Simulation summary

[PBEsol ΔSCF on r2SCAN+rVV10 geometries] (0001)-oriented α-Al₂O₃ with its surface hydroxylated to 15.3 bridging OH per nm², C atom (in C3H8HfN; bonded to 3 H and N) of the adsorbed product of the step O-H* + (O)2Hf(NEtMe)2* → (O)3Hf(NEtMe)* + HNEtMe (earlier: Hf(NEtMe)4 binds at O-H and loses NEtMe as HNEtMe, then the grafted group loses NEtMe as HNEtMe to another O-H), θ = 0.73 nm⁻² (remark: not checked against measurements; the product may have lower forms): core-level C 1s binding-energy shift relative to C bonded to 3 H and N in gaseous Hf(NEtMe)4, a mean over 4 such atoms = -1.02 eV
[r2SCAN ΔSCF on r2SCAN+rVV10 geometries] clean NiSi(010) surface (indexed in Pnma with b as the shortest axis), Si atom (bonded to 2 C and 2 Cl) of intact adsorbed SiMe2Cl2, θ = 0.89 nm⁻² (remark: its lab check passed, but had no case like this; the thin slab distorts; the surface is metastable, as it has a lower form; at best metastable, as a reacted form is lower): binding energy of the Si 2p3/2 photoemission line (zero at the Fermi level, calibrated using one measured line) = 102.60 eV, Si 2p3/2 binding energy shift relative to the substrate peak = 3.04 eV, initial-state term of ΔEB(Si 2p3/2) relative to the substrate line = 1.42 eV, final-state (screening) contribution to the Si 2p3/2 binding energy shift from the substrate line = 1.62 eV
[r2SCAN-D4//ωB97X-D3(BJ)] bimolecular oxidative-addition reaction between IrH(PF₃)₃(g) and CH₄(g) producing IrH₂(CH₃)(PF₃)₃(g) (remark: the same calculation in ωB97M-V missed its lab check on activation energies): activation enthalpy at 298 K relative to the separated reactants on the singlet surface = 45.4 kJ mol⁻¹
[ωB97M-V//ωB97X-D3(BJ)] gas-phase ligand exchange between GeCl₂(CH₃)₂ and Al(CH₃)₃ to form GeCl(CH₃)₃ and Al(CH₃)₂Cl (remark: not checked against measurements): ΔrH(298 K) = -83.2 kJ mol⁻¹, reaction free energy ΔG at 100 °C and 1 bar = -83.5 kJ mol⁻¹, reaction free energy ΔG at 200 °C and 1 bar = -83.8 kJ mol⁻¹, reaction free energy ΔG at 300 °C and 1 bar = -84.1 kJ mol⁻¹, reaction free energy ΔG at 400 °C and 1 bar = -84.4 kJ mol⁻¹
[ωB97M-V/C-PCM//B3LYP-D4] Ge–Si oxidation by ClO⁻(aq) in SiGe modeled as the GeH₂(OH)-SiH₃ cluster, 3 extra explicit H2O, [etchant] = 1 M, multistep oxidation pathway (remark: this method missed its lab check): ΔG(separated reactants → reactant complex) at 25 °C = 24.6 kJ mol⁻¹, free energy of the adduct intermediate relative to the isolated reactants at 25 °C = 26.1 kJ mol⁻¹, ΔG of TS2 relative to the separated reactants (Si–O formation, Ge–Si and O–Cl cleavage, 25 °C) = 36.8 kJ mol⁻¹, relative free energy of the product complex (PC) at 25 °C, with the sum of the isolated reactants set to zero = -417.8 kJ mol⁻¹
[r2SCAN+rVV10] 2×2 adatom structure of clean Ge(111), neutral Se atom on Ge's site, surface supercell of 1.66 nm² (remark: includes a rearrangement of the surface): mean length of the Se atom's bonds to the host (in the top atomic layer (a site that bears an adatom)) = 2.56 Å
[r2SCAN with a full core hole] non-crystalline Ga-Zn oxide of metal composition Ga:Zn = 1:1, O atom (neighbours Ga at 1.83 Å (which has 4 O), Ga at 1.86 Å (4 O), Zn at 1.94 Å (4 O)), defect-free quenched configuration #4, spectral broadening 1 eV, measured ZnO peak used as the energy calibration standard (remark: such values missed their lab check; a learned potential made the glass): O K-edge XANES onset energy at σ = 0.25 Mb = 532.70 eV, centroid energy of the O K-edge absorption spectrum between 528 and 548 eV = 538.76 eV, oxygen K-edge absorption peak energy (1st of 2 peaks) = 535.7 eV, O K-edge absorption peak energy (2nd of 2 peaks) = 537.4 eV
[r2SCAN+rVV10] α-cristobalite SiO2(101) with 4.9 single silanols per nm², loss peak (mostly the O-H stretch of weakly hydrogen-bonded OH bonded to Si; the lower in wavenumber of 2 such) in the infrared difference spectrum (after less before, reacting groups only, field normal to the surface, 20 cm-1 line width) of the step O-H* + Si(nPr)Cl3 → O-SiCl3* + C3H8, 1.6 nm² cell (remark: such values missed their lab check in r2SCAN+rVV10; the product may have lower forms): harmonic frequency ω = 3697 cm-1
[PBEsol] diffusion of Cu within the plane of the Σ3 (111)/[1-10] symmetric tilt GB of FCC Rh (remark: the same calculation in r2SCAN missed its lab check): energy barrier for migration along [1-10] of the pair formed by Cu on a Rh site and a Rh vacancy = 1.60 eV, energy barrier for migration along [11-2] of the pair formed by Cu on a Rh site and a Rh vacancy = 1.60 eV
[r2SCAN with HSE06 band edges] Si2CN4 in Aea2, interstitial Co (remark: a lower state may be missing): ZPL energy for hole capture by the 0 charge state = 3.09 eV, Franck–Condon shift for hole capture at charge 0 = 2.05 eV, photoluminescence linewidth at 300 K for recombination of a valence-band hole with the defect in charge state 0 = 0.91 eV
[PBEsol ΔSCF on r2SCAN+rVV10 geometries] β-Si3N4(0001) with 6.0 NH2 and 6.0 NH per nm², C atom (in a molecule with no bond to the surface; bonded to 3 C and Ru; one of 2 alike) of intact adsorbed Ru(EtCp)2, coverage 0.67 per nm² (remark: not checked against measurements): core-level C 1s binding-energy shift (relative to C bonded to 3 C and Ru in gaseous Ru(EtCp)2) = -0.89 eV
[DD-PBE0 on HSE06 geometries] cubic diamond (carbon), complex of substitutional N and substitutional Sn, q = 0, S = 1/2, approximate Cs symmetry: total carbon spin population = 0.80 electrons, total nitrogen spin population = 0.19 electrons, total tin spin population = 0.01 electrons
[PBEsol ΔSCF on r2SCAN geometries] amorphous Al2O3 between W(110) electrodes with 6.2 more O per nm², O atom (bonded to 1 Si at 1.61 Å and 2 Al at 1.83 to 1.97 Å; bonded to the added Si; 3.8 Å into the amorphous Al2O3 from the electrode's outer plane) at Si on Al's site (3.1 Å into the amorphous Al2O3 from the electrode's outer plane) in a stack (remark: atoms' shifts narrowly missed their lab check; one small model of the interface; the stack has a lower, rebuilt form; includes a wider rearrangement of the stack; the oxide's binding energies are probably too high): O 1s CEBE (zero at EF, scale calibrated to one measured line) = 532.90 eV
[r2SCAN+rVV10] ordered GeSe₀.₇₅S₀.₂₅ in P-1, triclinic, K interstitial defect, ordered alloy (remark: this charge state isn't settled): minimum K–S interatomic distance in charge state +1 = 2.68 Å
[r2SCAN] Si vacancy near the interface of nitrided SiO2 on Si(110), interface 1, 2.7 Å deep in Si, site with Si coordination number 4, μe at the VBM of Si, Si as the atomic reservoir (remark: one site in one model; a nearby site is lower; a lower state of another sort isn't counted; includes a wider rearrangement of the stack; its rebonding leaves an atom further out short of a bond; not converged with the cell's size; not checked against measurements): ΔEf, charge state +2 = 3.24 eV, ΔEf, charge state +1 = 2.99 eV
[r2SCAN+rVV10] Ti/Mg(0001) (single adatom): nearest-neighbor Mg distance at the lowest-energy site = 2.89 Å, perpendicular height over the clean surface's highest atom, in the most favorable site = 2.01 Å, magnitude of the Hirshfeld atomic spin population N↑ − N↓ of the adatom at the minimum-energy site = 2.67 μ_B